A surface Co atom (bonded to 9 Co, and to 2 C and Co of the adsorbate; 0.3 Å above the adsorbate-free surface's top heavy atom) beside the adsorbed product of the step CCTBA → CO* + C11H10Co2O5* (CCTBA dissociates at its Co-C bond) on uncovered (0001) face of cobalt (adsorption density 1.19 nm⁻²) was studied in PBEsol ΔSCF on r²SCAN+rVV10 geometries (remark: its lab check passed, but had no case like this; the product may have lower forms; about the mean of a spin-split line), where its XPS chemical shift of Co 2p3/2 from the substrate component equals -0.34 eV.